{"compound": "RbNaTl2I4", "space_group": "P2/m", "method": "r²SCAN+rVV10", "electron mass (at 5° from a) [m_e]": 0.35, "electron mass (along b) [m_e]": 0.40, "electron mass (at 5° from the normal to the ab plane) [m_e]": 0.80}
{"compound": "SnCl4 (tin tetrachloride)", "space_group": "No. 14", "method": "r²SCAN+rVV10", "electron mass (at 2° from [101]) [m_e]": 0.77, "electron mass (along [10−1]) [m_e]": 0.96, "electron mass (along b) [m_e]": 1.0}
{"compound": "CaBi4O9", "space_group": "No. 13", "method": "DFT (r2SCAN)", "electron mass (along b) [m_e]": 0.67, "electron mass (at 9° from the normal to the ab plane) [m_e]": 1.3, "electron mass (at 9° from a) [m_e]": 5.3}
{"compound": "Tl4YNp3Se8", "space_group": "No. 166", "method": "r²SCAN+rVV10", "electron mass (in the ab plane) [m_e]": 0.70, "electron mass (along c) [m_e]": 3.4}